DFT-PBEsol run on low-cristobalite SiO₂(101) (single-silanol coverage: 4.9 nm⁻²), band of the Si-O stretch of OH bonded to Si (mixed with the bend of OH bonded to Si; motion of the slab's own bonds; the higher in wavenumber of 2 such; 2 modes per cell) at the reacting site after the step O-SiMe3* + AlMe2(OiPr) → O-AlMe(OiPr)* + SiMe4 (earlier: SiMe3(NMe2) binds at O-H and loses NMe2 as HNMe2), slab model with a cell area of 1.6 nm² (remark: the product may have lower forms) finished: mean length of the stretching bonds = 1.617 Å